Calculated properties

r²SCAN gives Co2Ge3 [C2/c] a ΔEf of 0.02 eV/atom.
r²SCAN gives Sc2SbTe [P63/mmc] a ΔEf of -1.27 eV/atom.
r²SCAN gives CaPaF6 [Fm-3m] a ΔEf of -4.13 eV/atom.
r2SCAN+U gives MgTiV(PO4)3 [R3c] a ΔEf of -2.77 eV/atom.
r2SCAN+rVV10 predicts that BaCuCl3 [P21/c] has a ΔEf of -2.04 eV/atom.
HSE gives TlAc3O6 [Cmc21] a ΔEf of -2.75 eV/atom.
r²SCAN gives CaRu2SiC [Cmcm] a ΔEf of -0.46 eV/atom.
vdW-DF-cx predicts that Sc3S4 [R3m] has a ΔEf of -1.97 eV/atom.
r²SCAN gives TmFe5B2 [Immm] a ΔEf of -0.25 eV/atom.
r2SCAN+rVV10 predicts that Sc3NCl3 [R-3] has a ΔEf of -2.14 eV/atom.
r2SCAN+rVV10 predicts that Sn5S6 [C2/m] has a ΔEf of -0.43 eV/atom.
r2SCAN+rVV10 gives HgSnS [Cmme] a ΔEf of -0.29 eV/atom.